First-principles data

[HSE06+D3(BJ)] Pt2S2SeTe (space group Pm): minimum optical phonon frequency ω_min at the Γ point (imaginary modes negative) = 112.1 1/cm
[MACE-MPA-0 (machine-learned potential)] Ge3Si5 (space group R3m): minimum optical phonon frequency ω_min at the Γ point (imaginary modes negative) = 63.24 1/cm
[MACE-MPA-0 (machine-learned potential)] InTi5 (space group P-6m2), at 10 GPa: minimum optical phonon frequency ω_min at the Γ point (imaginary modes negative) = 55.04 1/cm
[PET-MAD-S 1.6 (machine-learned potential)] Zr3N2 (space group R-3m), at 4.5 gigapascals: minimum optical phonon frequency ω_min at the Γ point (imaginary modes negative) = 83.86 1/cm
[PBEsol] KTaF6 (space group P4_2/mcm): minimum optical phonon frequency ω_min at the Γ point (imaginary modes negative) = 18.91 1/cm, average ε∞ = 2.045, direction-averaged n(0) = 1.430, birefringence (ne − no) = 0.006
[PBEsol] YPtAg (space group Cmcm): minimum optical phonon frequency ω_min at the Γ point (imaginary modes negative) = 71.12 1/cm, λ = 0.213, average distance an electron travels between collisions at 300 K = 13.20 nm
[PBEsol] ZnIn2S2Se2 (space group P1), at 8 gigapascals: minimum optical phonon frequency ω_min at the Γ point (imaginary modes negative) = 67.48 1/cm
[r2SCAN] BaMnGe (space group P4/nmm) (remark: doubtful: this method may have relaxed the cell to another structure than the given one): minimum optical phonon frequency ω_min at the Γ point (imaginary modes negative) = 61.51 1/cm
[PBEsol] Y2B (space group R-3m), on the lattice of Y2C: minimum optical phonon frequency ω_min at the Γ point (imaginary modes negative) = 116.3 1/cm
[PBEsol] ScTiN (space group P-6m2), fixed ScZrN cell: minimum optical phonon frequency ω_min at the Γ point (imaginary modes negative) = 61.06 1/cm
[GFN1-xTB (tight binding)] InGaN2 (space group P3m1), -3% [0001] uniaxial strain: minimum optical phonon frequency ω_min at the Γ point (imaginary modes negative) = 76.01 1/cm
[PBEsol] LaIrSiC (space group P4/nmm): minimum optical phonon frequency ω_min at the Γ point (imaginary modes negative) = 83.61 1/cm, ρab (phonon-limited, 300 K) = 33.02 uOhm cm, c-axis electron-phonon resistivity at 300 K = 22.11 uOhm cm, λ = 0.178, average distance an electron travels between collisions at 300 K = 17.17 nm
[rigid-ion Morse (force field)] alpha-PbO2-type GeO2: minimum optical phonon frequency ω_min at the Γ point (imaginary modes negative) = 195.9 1/cm
[PBEsol] LiYPdPb (space group F-43m): minimum optical phonon frequency ω_min at the Γ point (imaginary modes negative) = 116.5 1/cm, birefringence (ne − no) = 0.000
[PBEsol] Ca4TeSeF4 (space group Cmmm), biaxial ε∥ = +3%, (001) plane: minimum optical phonon frequency ω_min at the Γ point (imaginary modes negative) = 48.93 1/cm
[r2SCAN] tetragonal BaPbO3, biaxial ε∥ = -1%, (100) plane: minimum optical phonon frequency ω_min at the Γ point (imaginary modes negative) = -68.42 1/cm
[optB88-vdW] Pb2TeBr2 (space group R-3m), fixed Pb2TeI2 cell: minimum optical phonon frequency ω_min at the Γ point (imaginary modes negative) = 31.43 1/cm
[HSE06] SnIn2GeN4 (space group I-42m): minimum optical phonon frequency ω_min at the Γ point (imaginary modes negative) = 58.85 1/cm
[SevenNet-0 (machine-learned potential)] Mg3TiIr4 (space group P4/mmm): minimum optical phonon frequency ω_min at the Γ point (imaginary modes negative) = 58.27 1/cm
[PBEsol] SrBaTi2N4 (space group P4mm): minimum optical phonon frequency ω_min at the Γ point (imaginary modes negative) = 95.18 1/cm
[PBEsol] Ca2ZrTiO6 (space group C2/m), on the lattice of Sr2ZrTiO6 (remark: doubtful: two programs disagree under PBEsol): minimum optical phonon frequency ω_min at the Γ point (imaginary modes negative) = -57.21 1/cm
[HSE06] CdGeTeO6 (space group P312): minimum optical phonon frequency ω_min at the Γ point (imaginary modes negative) = 122.3 1/cm
[HSE06] LaZnGa2 (space group P4/mmm): minimum optical phonon frequency ω_min at the Γ point (imaginary modes negative) = 22.09 1/cm
[PBEsol] Sc2InN3 (space group Immm): minimum optical phonon frequency ω_min at the Γ point (imaginary modes negative) = 135.2 1/cm, Tr(κL)/3 at 300 K = 13.49 W/(m K), isotopically pure lattice thermal conductivity κ_pure at 300 K, averaged over x, y and z = 13.50 W/(m K)